Computed values

Within HSE06+D3(BJ), S3TeVW in P3m1, #156 is found to have a formation energy from the elements of -0.9 eV per atom.
As2Ni2Sr in I4/mmm, #139 was studied in WC, where its DOS near E_F (about ±0.2 eV) equals 0.646 states/eV per atom.
Within LDA, CuGaSTe in I2_12_12_1, #24 is found to have a formation energy from the elements of -0.4 eV per atom.
Ge3PbS2Se4Sn2 in Amm2, #38 was studied in SevenNet-0 (machine-learned potential), where its average volume per atom equals 26 A^3/atom.
BeTe4Zn3 in I-42m, #121 ((001) plane strained biaxially by +2%, remaining dimensions unchanged) was studied in r²SCAN, where its energy difference ΔE with respect to the unstrained lattice equals 7.547 meV atom⁻¹ and its mean in-plane stress σ_∥ (positive = tensile) equals 2.142 GPa.
HI3Rb4 in Pm-3m, #221 was studied in PET-OMAD-S (machine-learned potential), where its θ_D from elastic constants equals 126.1 K.
Within PET-OMat-S (machine-learned potential), half-Heusler MgPtSb (biaxial ε_∥ = +1%, (110) plane) is found to have an energy difference ΔE with respect to the unstrained lattice of 1.336 meV atom⁻¹ and a mean in-plane stress σ_∥ (positive = tensile) of 0.998 GPa.
Pd2Ta3 in I4/mmm, #139 (in the V3Pd2 lattice) was studied in PBEsol, where its DOS near E_F (about ±0.2 eV) equals 0.602 states/eV per atom, its isotropically averaged Drude plasma energy equals 6.021 eV, its in-plane Drude plasma frequency equals 6.715 eV, its Drude plasma energy ħω_p along the c axis equals 4.311 eV, its directionally averaged resistivity–mean free path product equals 8.948 10⁻¹⁶ Ω m² and its basal-plane ρλ equals 6.995 10⁻¹⁶ Ω m².
Mg3Sc4Ta in P4/mmm, #123 was studied in PBEsol, where its average volume per atom equals 22 A^3/atom.
Within PBEsol, CaHMgP in R-3m, #166 ((11-20) plane strained biaxially by +2%, remaining dimensions unchanged) (remark: without LO-TO splitting) is found to have a highest optical phonon frequency at Γ of 1104 cm-1.
Ag2PtZn in P-6m2, #187 was studied in LDA, where its average volume per atom equals 15 A^3/atom.
AgMo2Pt in Pmm2, #25 was studied in PBEsol, where its wavenumber of the lowest-lying optical phonon at the Brillouin zone centre (negative if imaginary) equals 89.25 cm-1, its electron-phonon coupling strength λ equals 0.355 and its electron mean free path at room temperature equals 6.653 nm.